Computed values

[r²SCAN] Cr3Ni2Rh3 in Immm: hull distance = 44 meV/atom